Computed values

H/Si(111) at a coverage of one H on every top-layer Si atom, etch step (*Si)3Si(CH3) + HF(g) → (*Si)2SiF(CH3) + *SiH (HF breaking the Si-Si back bond), 1.15 nm² slab model / r2SCAN+rVV10 / change in outward dipole moment per cell from the initial surface to the transition state -0.16 e Å / transition-state Hirshfeld charge of the reacting fluorine atom -0.20 e / transition-state Hirshfeld charge of the reacting hydrogen atom -0.01 e / dipole change Δμ per cell along the outward surface normal (adsorbed-product state minus starting surface) -0.06 e Å